According to DFT-HSE06, HfNb4N5 in I4/m (remark: doubtful: it includes the strain energy of another functional's geometry) has an enthalpy of formation of -1.3 eV/atom.
According to DFT (LDA), the (001) surface of SnGe2 in I41/amd (18.0 Å film, hydrogen-capped) has a calculated band-gap energy of 0.2 eV.
According to DFT-HSE06, AuKS$_2$ in #127 has a cell parameter a of 7.621 Å, a lattice parameter c of 3.508 Å, a ρ of 4.893 g/cc, a mean nearest-neighbour distance of 2.617 Å and a mean bond length at the S site for 2-fold coordination of 2.353 Å.
According to r2SCAN50, a neutral vacancy on the Cl sublattice (next to 1 Mn) in MnTl$_2$NaCl$_6$ in #87 (supercell size: 30 atoms) (remark: doubtful) has a calculated largest gap near E$_F$ of 3.815 eV.
At the r2SCAN+D3(BJ)-ATM level, a neutral vacancy on the Ag sublattice (site 4 of 7) in SnGaAg$_{14}$ in #38 (supercell size: 32 atoms, reference: pure elements) shows a defect formation enthalpy ΔH$_f$ of 0.9 eV.
At the DFT-PBEsol level, RhTi$_7$(1 0 0) surface in #71 (slab thickness = 7.7 Å) shows a DOS within ~0.2 eV of E$_F$ of 1.531 states/eV per atom.
At the r2SCAN+D3(BJ) level, a neutral Ta-on-Hf antisite (site 3 of 4) in Hf4TaSSe9 in P1 (30-atom cell) shows an average nearest-neighbor outward relaxation at the defect site of -0.039 Å and a greatest distance moved by any host atom of 0.242 Å.
At the DFT-HSE06 level, a neutral W-on-Li antisite in LiNbWO6 in P-421m (36-atom cell) shows a calculated largest gap near E$_F$ of 1.684 eV and a calculated HOMO-LUMO gap of 0.000 eV.